[transition-state theory on rev-vdW-DF2//r2SCAN+rVV10] amorphous TiO2 with 4.1 OH/nm², reaction Hf(OiPr)4 → Hf(OiPr)3* + OiPr* (Hf(OiPr)4 = tetraisopropoxohafnium), lateral cell area 1.46 nm², under 10 Pa of gas (remark: this method missed its lab check on sticking probabilities; a lower path may exist; one patch of a glass that a learned potential made; the product can fall back, so it assumes a further step that takes 1 s): log10 of the net turnover frequency in s⁻¹ at 150 °C, neglecting competing reactions = -4.7, log10 of the net turnover frequency in s⁻¹ at 250 °C, neglecting competing reactions = -3.5, log10 of the net turnover frequency in s⁻¹ at 350 °C, neglecting competing reactions = -3.3, log10 of the net turnover frequency in s⁻¹ at 450 °C, neglecting competing reactions = -5.2
[rev-vdW-DF2] Se_ads on the S surface of free-standing monolayer 2H-MoSSe (Janus) (remark: not checked against measurements): energy of formation when neutral, from solid selenium = 1.17 eV
[r2SCAN ΔSCF on r2SCAN+rVV10 geometries] (101) surface of α-cristobalite SiO2 with a single-silanol density of 4.9 nm⁻², Si atom (in ClH2Si; bonded to 2 H and Cl, and to O of the surface) of the adsorbed product of the step O-SiMe3* + SiH2Cl2 → O-SiH2Cl* + SiMe3Cl (earlier: SiMe3(NMe2) binds at O-H and loses NMe2 as HNMe2), areal coverage of 0.61 per square nanometer (remark: its lab check passed, but had no case like this; the product may have lower forms): binding energy Eb of the silicon 2p3/2 level with respect to the vacuum level of the surface without adsorbates (calibrated to one measured line) = 108.30 eV, Si 2p3/2 BE shift from the substrate signal = -0.35 eV, Si 2p3/2 initial-state shift vs. the substrate line = -0.29 eV, relaxation contribution to the Si 2p3/2 chemical shift with respect to the substrate peak = -0.06 eV
[binary-encounter-Bethe (BEB) theory on Hartree-Fock orbitals with an ωB97M-V threshold] gaseous ZrCpF, name: (cyclopentadienyl)fluorozirconium (remark: not checked against measurements; Hartree-Fock's electronic state may differ from DFT's): rate coefficient for ionization by electron impact (Maxwell–Boltzmann distribution, k_BT_e = 2 eV) = 1.7e-15 m³/s, rate coefficient for ionization by electron impact (Maxwell–Boltzmann distribution, k_BT_e = 3 eV) = 7.8e-15 m³/s, rate coefficient for ionization by electron impact (Maxwell–Boltzmann distribution, k_BT_e = 5 eV) = 3.3e-14 m³/s, rate coefficient for ionization by electron impact (Maxwell–Boltzmann distribution, k_BT_e = 10 eV) = 1.3e-13 m³/s
[rev-vdW-DF2] Mo substituting for W adjacent to V_Se in free-standing monolayer 2H-WSe2 (remark: such values missed their lab check): acceptor level (0/-) above Ev = 1.36 eV, acceptor level (0/-) below Ec = 0.24 eV, Fermi-level position of the 0/-1 charge-state transition, with the vacuum level as zero = -3.96 eV
[rev-vdW-DF2] CCHCHCCCHO* → CCHCHCCCO* + H* on Rh(211) (remark: not checked against measurements): ΔE_rxn (species adsorbed separately) = 0.04 eV
[RPBE//rev-vdW-DF2] surface reaction Al(N(CH3)2)3F(ads) → Al(N(CH3)2)3(ads) + F(ads) on RuAl(100) with Al termination: activation energy (Ea) relative to the adsorbed reactant state = 0.38 eV
[r2SCAN+rVV10//rev-vdW-DF2] AlH2Cl(a) → AlHCl(a) + H(a) on the Al-terminated (110) face of Al3Ta (remark: this method puts whole depositions too far uphill): ΔE_rxn (species adsorbed separately) = 0.77 eV